Simulation summary

formula & symmetry & system & functional & remark & work function [eV] \\
\hline
NiAs-type titanium(II) selenide & P6$_{3}$/mmc, No. 194 & (11$\bar{2}$0) surface, t$_{film}$ = 6.7 Å & v2-sregTM & - & 4.1 \\
trigonal LaAlSi$_{2}$ & P$\bar{3}$m1, No. 164 & (11$\bar{2}$0) surface, t$_{film}$ = 6.2 Å & r2SCAN+SOC & - & 3.8 \\
orthorhombic Ba$_{2}$GaSe & Cmcm, No. 63 & (100) surface, t$_{film}$ = 9.4 Å & vdW-DF-C09 & - & 1.3 \\
BaCa2Mg & P4mm & (110) surface, 11.6 Å film & r2SCAN+SOC & - & 2.6 \\
orthorhombic Pd$_{8}$AuSn$_{2}$ & Immm, No. 71 & (001) surface, t$_{film}$ = 12.0 Å & SG4 & - & 4.7 \\
orthorhombic Ru$_{2}$CuAl$_{3}$ & Pmma, No. 51 & (001) surface, t$_{film}$ = 12.6 Å & GGA-PBEsol & - & 4.8 \\
trigonal VWTaC$_{3}$ & P3m1, No. 156 & (11$\bar{2}$0) surface, t$_{film}$ = 7.6 Å & rev-vdW-DF2 & - & 4.6 \\
orthorhombic YZr$_{5}$In$_{6}$ & Immm, No. 71 & (001) surface, t$_{film}$ = 13.4 Å & r2SCAN+D3(BJ)-ATM & - & 4.0 \\
hexagonal LuPdAl & P$\bar{6}$2m, No. 189 & (10$\bar{1}$0) surface, t$_{film}$ = 12.4 Å & HSE & - & 3.3 \\
La$_{3}$Bi$_{2}$Se & - & (10$\bar{1}$0)-oriented film, slab thickness of about 12 Å, indexed in the ordered cell, Bi atoms nearest the surface replaced with Mo & optPBE-vdW & - & 3.3 \\
hexagonal CaLa$_{2}$Ag$_{6}$ & P6/mmm, No. 191 & (10$\bar{1}$0) surface, t$_{film}$ = 7.1 Å & HSE & - & 3.4 \\
monoclinic Sc$_{5}$AsSe$_{5}$ & C2/m, No. 12 & (100) surface, t$_{film}$ = 11.4 Å & HSE & - & 3.6 \\
HfZr3Sb2P2 & P3m1 & (11-20) surface, 5.7 Å film & r²SCAN & - & 4.1 \\
tetragonal ScCoFeGe$_{2}$ & I$\bar{4}$m2, No. 119 & (100) surface, t$_{film}$ = 3.9 Å & GGA-PBEsol & - & 4.4 \\
orthorhombic Sr$_{3}$InAlSi$_{2}$ & Imm2, No. 44 & (010) surface, t$_{film}$ = 9.5 Å & DFT-LDA & - & 2.2 \\
hexagonal CrPdP & P$\bar{6}$2m, No. 189 & (10$\bar{1}$0) surface, t$_{film}$ = 5.5 Å & GGA-PBEsol & - & 4.3 \\
orthorhombic MgTiAu$_{4}$ & Cmmm, No. 65 & (010) surface, t$_{film}$ = 17.2 Å & MS-PBEl & - & 4.9 \\
Pt2Pd4In & C2/m & (001) surface, 12.5 Å film & HSE & - & 5.3 \\
rhombohedral Pt$_{3}$Te$_{8}$ & R$\bar{3}$, No. 148 & (0001) surface, t$_{film}$ = 7.2 Å & HISS & doubtful & 5.0 \\
orthorhombic La$_{2}$HfZrPt$_{2}$ & Ibam, No. 72 & (001) surface, t$_{film}$ = 9.3 Å & optB88-vdW & - & 3.2 \\
cubic ZrRhAs & F$\bar{4}$3m, No. 216 & (110) surface, t$_{film}$ = 10.7 Å & GGA-PBEsol & - & 3.9 \\
Ba3Pd3Cu & C2/m & (001) surface, 14.9 Å film & rMS-RPBEl & - & 2.2 \\
Y$_{3}$PdAl$_{3}$Si$_{2}$ & - & (10$\bar{1}$0)-oriented film, slab thickness of about 12 Å, indexed in the ordered cell, Y atoms nearest the surface replaced with Gd & HSE & - & 2.8 \\
Ta10Ge7 & P-31m & (11-20) surface, 7.7 Å film & optB88-vdW & - & 4.3 \\
ScPd7Ge2 & - & (100) film, about 8 Å thick (on the ordered crystal's own axes) & HSE12s & - & 4.5 \\
tetragonal IrCu$_{8}$ & I4/mmm, No. 139 & (110) surface, t$_{film}$ = 10.8 Å & HSE & - & 4.2 \\
SrAu$_{2}$Al$_{2}$ & - & (100)-oriented film, slab thickness of about 9 Å, indexed in the ordered cell, Al atoms nearest the surface replaced with In & HSE & - & 3.9 \\
Sr4Cu2Al3 & C2/m & (010) surface, 4.0 Å film & GGA-PBEsol & - & 2.5 \\
trigonal K$_{2}$MgCoH$_{6}$ & P$\bar{3}$m1, No. 164 & (11$\bar{2}$0) surface, t$_{film}$ = 8.6 Å & GGA-PBEsol & - & 2.5 \\
orthorhombic FeCo$_{6}$Ga$_{5}$ & Cmmm, No. 65 & (010) surface, t$_{film}$ = 6.0 Å & GGA-PBEsol & - & 4.9 \\
orthorhombic IrIn$_{2}$O$_{6}$ & Pnnm, No. 58 & (100) surface, t$_{film}$ = 10.0 Å & r²SCAN & - & 6.5 \\
Mg$_{2}$Zn$_{3}$Al$_{2}$ & - & (010)-oriented film, ≈10-Å-thick layer, indices in the ordered crystal's lattice basis & BEEF-vdW & - & 4.3 \\